Computed values

With r2SCAN+rVV10//rev-vdW-DF2, we obtain for the reaction Mo(PhEt)2(g) + 16 H2O(g) → Mo(s) + 16 CO(g) + 26 H2(g) (PhEt: ethylbenzene) (remark: this method missed its lab check, putting depositions too far uphill) a ΔE_elec of reaction of 30.65 eV, a reaction Gibbs energy at 200 °C with all gaseous species at partial pressures of 1 bar of 9.16 eV, a reaction Gibbs energy at 300 °C with all gaseous species at partial pressures of 1 bar of 5.85 eV and a reaction Gibbs energy at 400 °C with all gaseous species at partial pressures of 1 bar of 2.49 eV.

Calculations on the reaction Ru(CH2CHCHCH2)(PhEt)(g) + 8 H2O(g) → Ru(s) + PhEt(g) + 4 CO2(g) + 11 H2(g) (PhEt: ethylbenzene) with r2SCAN+rVV10//rev-vdW-DF2 (remark: this method missed its lab check, putting depositions too far uphill) yield a ΔE_elec of reaction of 3.27 eV, a reaction Gibbs energy at 200 °C with all gaseous species at partial pressures of 1 bar of -2.39 eV, a reaction Gibbs energy at 300 °C with all gaseous species at partial pressures of 1 bar of -3.17 eV and a reaction Gibbs energy at 400 °C with all gaseous species at partial pressures of 1 bar of -3.98 eV.